Computed values

At the r²SCAN level, Ag5Cu2Li5Se6 (space group C2, no. 5) shows an E_f of -0.64 eV/atom. According to r²SCAN, As2Mn2OSr2 (space group P-4m2, no. 115) has a computed bandgap of 0.37 eV. According to r²SCAN, HNi4 (space group P-43m, no. 215) has a maximum atomic magnetic moment μ_max of 0.61 μ_B, a volume magnetization μ_0M of 0.60 T, a magnitude of the spin polarization at the Fermi level of 73 % and an energy advantage of parallel spin alignment over the best alternative arrangement of 41.8 meV per magnetic atom. According to r²SCAN, InLiTi2 (space group I4/mmm, no. 139) has a computed bandgap of 0.00 eV.